O vacancy with added NH near the interface of amorphous HfO₂ on amorphous InGaZn₄O₇, distance from interface 1 into the amorphous InGaZn₄O₇: 0.6 Å
functional: r2SCAN meta-GGA
remark: one site in one model; the passivant doesn't stay bonded at the defect; its depth differs with its charge; this method missed its lab check
O-H bond length (charge state +6): 0.992 Å
harmonic O-H stretch wavenumber (charge state +6): 3205 cm-1
anharmonic O-H stretch wavenumber (charge state +6): 2870 cm-1
harmonic O-D stretch wavenumber (charge state +6): 2334 cm-1
anharmonic O-D stretch wavenumber (charge state +6): 2158 cm-1